PBE+D3(BJ) run on Bi5SbTe6 (P3m1), +1.5% biaxial strain in the (0001) plane finished: strain normal to the (0001) plane = -1.649 %